We ran DFT (r2SCAN) on monoclinic barium carbonate (8 GPa) and found that its density is 5.425 g/cm³, its mean distance to the nearest neighbour is 1.570 Å, its shortest distance from C to its first shell of neighbours is 1.282 Å, its longest distance from C to its first shell of neighbours is 1.287 Å and its change in volume is -23.02 %. In experiments on BaCO3 (witherite, Pnma) at ambient pressure, the density is 4.219 g/cm³. When Al3IrPtRh [P4mm] is calculated with DFT-PBEsol, the density is 11.58 g/cm³, the mean distance to the nearest neighbour is 2.595 Å, the lattice constant a is 2.898 Å, the lattice constant c is 9.756 Å and the mean distance from the Ir site to its 8 nearest neighbours is 2.592 Å.